## vanadium(III) chloride [R-3, rhombohedral]
LDA results
magnetization M: 0.50 μB/atom

## L12 Fe3Ni [Pm-3m], (111) surface, 4.0 Å film
PBE results
magnetization M: 2.16 μB/atom

## FeCoMn2 [F-43m], (110) surface, 4.0 Å film
LDA (VWN) results
magnetization M: 2.87 μB/atom

## chromium, film with its surfaces parallel to the (001) planes, about 10 Å thick, with Ni for the outermost Cr
r2SCAN results
remark: doubtful
magnetization M: 0.69 μB/atom

## FeCoPtNi(110) [P4mm, tetragonal], 5.5 Å film
LDA results
remark: doubtful
magnetization M: 1.42 μB/atom

## iron, film with its surfaces parallel to the (111) planes, about 8 Å thick, with Co for the outermost Fe
PBEsol results
remark: doubtful
magnetization M: 1.72 μB/atom

## CoNi(10-10) [R-3m, rhombohedral], 5.6 Å film
WC results
remark: doubtful
magnetization M: 1.24 μB/atom

## CoAgAl$_2$(110) [P4/mmm, tetragonal], 8.2 Å film
LDA results
magnetization M: 0.00 μB/atom

## FeBC [P6$_3$mc, hexagonal]
PBE results
magnetization M: 0.89 μB/atom

## fluorite-type europium(II) chloride
PBE results
magnetization M: 2.33 μB/atom

## NaTiWO$_4$ [P3m1, trigonal], ultrathin sheet, 2 layers
r2SCAN+D3(BJ) results
magnetization M: 0.10 μB/atom

## VCrP2Se8 [C2]
HSE06 results
magnetization M: 0.42 μB/atom

## RuCoNiAl(110) [F-43m, cubic], 6.1 Å film
r2SCAN results
magnetization M: 0.82 μB/atom

## AgCrSeTe(11-20) [R3m, rhombohedral], 8.6 Å film
PBEsol results
magnetization M: 0.75 μB/atom

## hexagonal Gd2O3 [P-3m1], (0001) surface, 5.8 Å film
LDA+U results
magnetization M: 2.80 μB/atom

## dhcp cobalt(0001), 14.1 Å film
PBEsol results
magnetization M: 1.64 μB/atom